First-principles data

r2SCAN ΔSCF on r2SCAN+rVV10 geometries predicts that a Cl atom (bonded to Al) of intact adsorbed AlCl3 on hydroxylated m-HfO2(-111) with terminal and bridging OH coverages of 2.3 and 2.3 nm⁻² (coverage 0.76 per nm²) (remark: not checked against measurements) has a Cl 2p3/2 binding energy shift relative to Cl bonded to Al in gas-phase AlCl3 of -3.51 eV, an initial-state component of the Cl 2p3/2 binding energy shift with respect to Cl bound to Al in gaseous AlCl3 of -2.41 eV and a final-state contribution to the Cl 2p3/2 core-level shift relative to Cl bonded to Al in gas-phase AlCl3 of -1.10 eV.
ωB97M-V/SMD//B3LYP-D4 predicts that the aqueous cleavage of the Si-O bond of Si(OSiH3)2(OH)-OSiH3 (a cluster model of SiO2) by NH2OH (by its O) (3 further explicit waters, etchant at 1 mol/L, associative path) (remark: this method missed its lab check) has a gas-phase electronic contribution to ΔG‡ at 25 °C of -10.9 kJ mol⁻¹, a solvation part of ΔG_act (continuum model, T = 25 °C) of 22.4 kJ mol⁻¹, a ΔZPVE term in ΔG‡ (25 °C) of 12.6 kJ mol⁻¹, a ΔH_therm contribution to ΔG‡(25 °C) of -5.4 kJ mol⁻¹ and an entropic component of the activation free energy (−TΔS, 25 °C) of 70.0 kJ mol⁻¹.
hybrid DFT (HSE06) gives a tungsten interstitial in cubic aluminum arsenide a r_min(W–Al), charge state q = +3 of 2.68 Å, a r_min(W–Al), charge state q = +2 of 2.56 Å, a r_min(W–Al), charge state q = +1 of 2.54 Å and a r_min(W–Al), charge state q = 0 of 2.53 Å.
LAK on r2SCAN geometries gives an O atom (bonded to 4 In; 3.39 Å from the defect) at interstitial H (charge -1; as a hydroxyl; nearest metals In at 2.6 Å, In at 2.6 Å, In at 2.6 Å, In at 2.8 Å and In at 3.1 Å) in indium gallium oxide (amorphous, 3 In per 1 Ga) (remark: such values missed their lab check; a learned potential made the glass; it may ionize in a larger cell; metals trap two of the electrons, and in HSE06 such forms are almost never as stable as charge +1; includes a lasting rearrangement of the glass) a ¹⁷O C_Q of -3.38 MHz.
HISS predicts that interstitial F in amorphous InGaZnO4 (cooled at 270 K/ps) (at a site where it rests at charge -1 as a fluoride ion, with F bonded to Ga at 1.97 Å, Ga at 2.03 Å, Fermi level at the conduction band minimum, against ½F2) (remark: a learned potential made the glass; not checked against measurements; one site in one model) has an E^f (q = -1) of -4.06 eV.
harmonic transition-state theory on r2SCAN+rVV10//rev-vdW-DF2 predicts that CCCO(ads) → C2(ads) + CO(ads) on Rh(211) (remark: the same calculation in rev-vdW-DF2 missed its lab check on barriers; the slab's lower magnetic state isn't used) has a log10(k1/s⁻¹), forward step, T = 200 °C of 8.5, a log10(k1/s⁻¹), forward step, T = 300 °C of 9.4, a log10(k1/s⁻¹), forward step, T = 400 °C of 10.0 and a log10 of the reverse rate constant in s⁻¹ at 300 °C, per site at unit coverages of 0.7.
DFT (r2SCAN) gives mercury at the aluminum position in 2H-aluminum nitride (charge -1) (remark: such values missed their lab check, which had only other elements) an initial-state Al 2p core-level binding energy shift relative to the pristine crystal, averaged over 6 atoms at 3.1 Å from the defect center (lower value of 2 inequivalent site types at that distance) of -0.63 eV, an initial-state Al 2p core-level binding energy shift relative to the pristine crystal, averaged over 3 atoms at 3.1 Å from the defect center (higher value of 2 inequivalent site types at that distance) of -0.52 eV and a ΔEB(Al 2p) w.r.t. perfect bulk (initial-state approx., 1 atom, 3.2 Å from defect center) of -0.58 eV.
hybrid DFT (HSE06) predicts that bromine ad-atom on a single freestanding sheet of 2H-phase WSe2 (remark: not checked against measurements) has a binding energy of the free neutral atom to the sheet (positive if bound) of 0.51 eV.
rev-vdW-DF2 gives SiH3SiH2(ads) → SiH3(ads) + SiH2(ads) on Mo(110) (remark: not checked against measurements) a ΔE of reaction with adsorbates at infinite separation of -1.67 eV.
DFT (PBEsol) gives a stack of monoclinic HfO2(010) between TiN(001) electrodes (interface 2) (remark: one small model of the interface; the same calculation in HSE06 failed its lab check) an electron Schottky barrier height at the metal/oxide interface of 0.61 eV.
PBE0-D3(BJ)//ωB97X-D3(BJ) gives the gas-phase electron-impact dissociative ionization e + Cu(OH)2 → Cu(OH)⁺ + OH + 2e (remark: not checked against measurements) a thermodynamic threshold energy at 0 K of 12.20 eV.
ωB97M-V//ωB97X-D3(BJ) gives the gas-phase dissociative electron attachment e⁻ + Zr(NMe2)(OH)2 → Zr(OH)2 + NMe2⁻ (remark: not checked against measurements; a ground state's spin is unsure) a thermodynamic threshold energy at 0 K of 3.58 eV.